Crystal, Case, Method, Remark, Length of the breaking Si-H bond in the transition state [Å], Modulus of the imaginary harmonic frequency of the transition structure on a rigid slab [cm^-1], Total net Bader charge of the adsorbed species in the TS geometry [e], ΔZPE‡ (forward) [eV]
cleavage of SiH3N(CH3)2* into SiH2N(CH3)2* + H* on a Mo3Si(110) slab terminated by Si and pre-covered by 3.0 CO per nm², slab cell with a surface area of 1.35 nm², rev-vdW-DF2, -, 2.30, 518, -0.61, -0.07
reaction SiH3N(CH3)2* → SiH2N(CH3)2* + H* on Si-terminated IrSi(011) (axes b < a < c) precovered with 2.5 CH2CHCH2 per nm², slab cell with a surface area of 1.57 nm², rev-vdW-DF2, "the layer rearranges into a higher form than its reference, and a lower one may exist", 1.57, 44, -0.04, -0.04